Simulation summary

| crystal | space group | case | method | result |
|---|---|---|---|---|
| Ni₃Au₂In₂ | R3̄m | - | HSE | DOS near EF (about ±0.2 eV) 0.392 states/eV per atom |
| RuCoPbO6 | P312 | - | HSE | DOS near EF (about ±0.2 eV) 0.149 states/eV per atom; spin polarization around the Fermi energy 58.28 %; largest local spin magnetic moment μ_spin 1.049 Bohr magnetons |
| manganese disulfide | P3̄m1 | ultrathin sheet, number of layers: 3 | LDA | DOS near EF (about ±0.2 eV) 0.650 states/eV per atom; spin polarization around the Fermi energy -20.44 %; largest local spin magnetic moment μ_spin 2.276 Bohr magnetons; magnetocrystalline anisotropy energy E_MCA (positive favors an easy axis) -0.078 meV/atom; MAE per unit area of the film (positive for easy axis) -1.291 mJ/m²; orbital magnetic moment of the most magnetic element -0.005 Bohr magnetons |
| (0 0 1)-oriented Rb₂TcBr₂I₄ surface | C2/m | 6.3 Å thick film | GGA-PBEsol | DOS near EF (about ±0.2 eV) 1.395 states/eV per atom |
| Rh₄NiZn | C2/m | - | GGA-PBEsol | DOS near EF (about ±0.2 eV) 1.441 states/eV per atom |
| (1 0 0)-oriented SrScSn surface | P4/nmm | 7.2 Å thick film | r²SCAN+SOC | DOS near EF (about ±0.2 eV) 1.370 states/eV per atom |
| (101̄0)-oriented Y₃NiIn₂Ga₃ surface | P6̄2m | 6.1 Å thick film | HISS | DOS near EF (about ±0.2 eV) 0.603 states/eV per atom |
| ZrTi2V2N5 | I4/mmm | (110) surface, 6.4 Å film | r²SCAN | DOS near EF (about ±0.2 eV) 0.292 states/eV per atom; largest local spin magnetic moment μ_spin 1.547 Bohr magnetons |